Calculated properties

[rVV10] C4H8N2O2Se (P-1) (remark: doubtful): effective mass of electrons = 3.47 m_0
[rev-vdW-DF2] CCl2F3I (Cmce): effective mass of electrons = 3.20 m_0
[r2SCAN+D3(BJ)] ordered In0.875Ga0.125Te0.375Se0.625 (P3m1): effective mass of electrons = 0.12 m_0
[r2SCAN+rVV10] Al2Ga4SbPAs4 (Cm): effective mass of electrons = 0.10 m_0